Calculated properties

- rhombohedral AlLaO3 (space group #167), molybdenum interstitial: DD-RSH-CAM Mo–O nearest-neighbour bond length for charge +2 2.02 angstrom, Mo–O nearest-neighbour bond length for charge +1 2.05 angstrom, Mo–O nearest-neighbour bond length for charge 0 2.13 angstrom, Mo–O nearest-neighbour bond length for charge -1 2.14 angstrom, Mo–O nearest-neighbour bond length for charge -2 2.21 angstrom